{"compound": "hexagonal La₂O₃", "space_group": "P3̄m1, #164", "system": "O–Al complex (Oᵢ–Al_La), charge +1, spin 1/2, about C1 symmetry, nucleus: O with 1 O at 1.34 Å and 5 La at 2.69 to 3.00 Å, 1.34 Å from the atom with the most spin", "method": "PBEsol on HSE06 geometries", "¹⁷O isotropic hyperfine coupling constant [MHz]": -11.5, "anisotropic ¹⁷O hyperfine coupling constant b (A∥ = a + 2b) [MHz]": -45.8, "quadrupolar coupling constant χ of oxygen-17 [MHz]": -14.3, "local spin population from Voronoi analysis [electrons]": 0.271}
{"compound": "monoclinic HfO2", "space_group": "P21/c", "system": "S on O's site next to Sn on Hf's site, charge -1, spin 1/2, on the O site with 3 Hf at a mean 2.08 Å, about C1 symmetry, nucleus: O with 2 Hf at 2.01 to 2.09 Å and 1 Sn at 2.04 Å, 2.04 Å from the atom with the most spin", "method": "HSE06", "remark": "this charge is never the stable one", "¹⁷O isotropic hyperfine coupling constant [MHz]": -42.3, "anisotropic ¹⁷O hyperfine coupling constant b (A∥ = a + 2b) [MHz]": -6.31, "quadrupolar coupling constant χ of oxygen-17 [MHz]": -2.05, "nuclear quadrupole coupling asymmetry η": 0.63, "local spin population from Voronoi analysis [electrons]": 0.041, "N_s↑ − N_s↓ in the atom's PAW sphere [electrons]": 0.005}
{"compound": "monoclinic ZrO₂", "system": "vacancy–Ti complex (V_O–Ti_Zr), charge -1, spin 1/2, on the O site with 3 Zr at a mean 2.09 Å, about C1 symmetry, nucleus: O with 3 Zr at 2.12 to 2.26 Å and 1 Ti at 2.18 Å, 2.18 Å from the atom with the most spin", "method": "r²SCAN on HSE06 geometries", "remark": "in a test radical the isotropic part was over 25% off the all-electron value", "¹⁷O isotropic hyperfine coupling constant [MHz]": 1.45, "anisotropic ¹⁷O hyperfine coupling constant b (A∥ = a + 2b) [MHz]": 2.30}
{"compound": "HfZrO4", "space_group": "Pc", "system": "Ti on Hf's site next to interstitial H, polar orthorhombic phase, Hf and Zr in alternate (001) planes, charge -3, spin 1, about C1 symmetry, nucleus: O with 2 Zr at 2.12 to 2.19 Å, 1 Ti at 2.18 Å and 1 Hf at 2.19 Å, 2.18 Å from the atom with the most spin", "method": "HSE06", "¹⁷O isotropic hyperfine coupling constant [MHz]": 2.41, "anisotropic ¹⁷O hyperfine coupling constant b (A∥ = a + 2b) [MHz]": 0.52, "quadrupolar coupling constant χ of oxygen-17 [MHz]": -1.29, "nuclear quadrupole coupling asymmetry η": 0.43, "local spin population from Voronoi analysis [electrons]": 0.030, "N_s↑ − N_s↓ in the atom's PAW sphere [electrons]": -0.001}
{"compound": "bixbyite In2O3", "space_group": "Ia-3", "system": "Mg on In's site next to Zn on In's site, charge -1, spin 1/2, on the In site with 6 O at a mean 2.18 Å and the In site with 6 O at a mean 2.19 Å, about C1 symmetry, nucleus: O with 1 Zn at 2.10 Å, 1 Mg at 2.12 Å and 2 In at 2.14 to 2.20 Å, 2.87 Å from the atom with the most spin", "method": "HSE06", "remark": "this charge is never the stable one", "¹⁷O isotropic hyperfine coupling constant [MHz]": -6.66, "anisotropic ¹⁷O hyperfine coupling constant b (A∥ = a + 2b) [MHz]": -6.71, "quadrupolar coupling constant χ of oxygen-17 [MHz]": -2.53, "nuclear quadrupole coupling asymmetry η": 0.65, "local spin population from Voronoi analysis [electrons]": 0.038, "N_s↑ − N_s↓ in the atom's PAW sphere [electrons]": 0.001}
{"compound": "corundum (Al₂O₃)", "system": "H–Ca complex (Hᵢ–Ca_Al), charge -1, spin 1/2, about C1 symmetry, nucleus: O with 3 Al at 1.84 to 1.92 Å, 1 H at 2.00 Å and 1 Ca at 2.29 Å, 2.0 Å from the atom with the most spin", "method": "PBEsol on HSE06 geometries", "remark": "this charge is never the stable one", "¹⁷O isotropic hyperfine coupling constant [MHz]": -48.0, "anisotropic ¹⁷O hyperfine coupling constant b (A∥ = a + 2b) [MHz]": -13.8, "quadrupolar coupling constant χ of oxygen-17 [MHz]": 3.01, "local spin population from Voronoi analysis [electrons]": 0.081}
{"compound": "rutile (TiO₂)", "system": "Mn-for-Ti substitution, charge -1, spin 2, about D2h symmetry, nucleus: O with 2 Ti at 1.86 to 1.87 Å and 1 Mn at 2.09 Å, 2.09 Å from the atom with the most spin, mean of 2 alike", "method": "DD-PBE0 on HSE06 geometries", "¹⁷O isotropic hyperfine coupling constant [MHz]": -13.7, "anisotropic ¹⁷O hyperfine coupling constant b (A∥ = a + 2b) [MHz]": -0.82, "quadrupolar coupling constant χ of oxygen-17 [MHz]": -1.70, "local spin population from Voronoi analysis [electrons]": 0.037}
{"compound": "HfSiO₄", "space_group": "I4₁/amd, #141", "system": "Y–Y complex (Y_Hf–Y_Hf), charge 0, spin 1, about C2h symmetry, nucleus: O with 1 Si at 1.62 Å, 1 Hf at 2.10 Å and 1 Y at 2.33 Å, 2.88 Å from the atom with the most spin, mean of 4 alike", "method": "HSE06", "¹⁷O isotropic hyperfine coupling constant [MHz]": -1.08, "anisotropic ¹⁷O hyperfine coupling constant b (A∥ = a + 2b) [MHz]": -1.68, "quadrupolar coupling constant χ of oxygen-17 [MHz]": -3.33, "nuclear quadrupole coupling asymmetry η": 0.08, "local spin population from Voronoi analysis [electrons]": 0.017, "site-projected net spin of p character (PAW sphere) [electrons]": 0.016}
{"compound": "β-Ga2O3", "space_group": "C2/m", "system": "Cl on O's site next to Fe on Ga's site, charge +1, spin 5/2, on the O site with 3 Ga at a mean 1.91 Å and the Ga site with 6 O at a mean 2.00 Å, about C1 symmetry, nucleus: O with 2 Ga at 1.84 to 1.85 Å and 1 Fe at 1.93 Å, 1.93 Å from the atom with the most spin", "method": "r²SCAN on HSE06 geometries", "remark": "in a test radical the isotropic part was over 25% off the all-electron value", "¹⁷O isotropic hyperfine coupling constant [MHz]": -18.0, "anisotropic ¹⁷O hyperfine coupling constant b (A∥ = a + 2b) [MHz]": 1.94}
{"compound": "zircon (ZrSiO₄)", "system": "La-for-Zr substitution, charge 0, spin 1/2, about C1 symmetry, nucleus: O with 1 Si at 1.64 Å and 2 Zr at 2.14 to 2.28 Å, 2.72 Å from the atom with the most spin", "method": "r²SCAN on HSE06 geometries", "remark": "the defect's images may have set the spin's place; in a test radical the isotropic part was over 25% off the all-electron value", "¹⁷O isotropic hyperfine coupling constant [MHz]": -5.51, "anisotropic ¹⁷O hyperfine coupling constant b (A∥ = a + 2b) [MHz]": -2.50}
{"compound": "Si₂N₂O", "space_group": "Cmc2₁, #36", "system": "F–Al complex (F_O–Al_Si), charge -1, spin 1/2, about C1 symmetry, nucleus: O with 2 Si at 1.62 to 1.63 Å, 3.9 Å from the atom with the most spin", "method": "DD-PBE0 on HSE06 geometries", "remark": "this charge is never the stable one", "¹⁷O isotropic hyperfine coupling constant [MHz]": -8.58, "anisotropic ¹⁷O hyperfine coupling constant b (A∥ = a + 2b) [MHz]": -0.61, "quadrupolar coupling constant χ of oxygen-17 [MHz]": -5.41, "local spin population from Voronoi analysis [electrons]": 0.005}
{"compound": "MgO", "space_group": "Fm-3m", "system": "N on O's site next to N on O's site, charge +3, spin 1/2, about C2v symmetry, nucleus: O with 6 Mg at 2.09 to 2.12 Å, 2.83 Å from the atom with the most spin", "method": "PBEsol on HSE06 geometries", "¹⁷O isotropic hyperfine coupling constant [MHz]": 0.58, "anisotropic ¹⁷O hyperfine coupling constant b (A∥ = a + 2b) [MHz]": 0.11, "quadrupolar coupling constant χ of oxygen-17 [MHz]": -0.42, "local spin population from Voronoi analysis [electrons]": -0.001}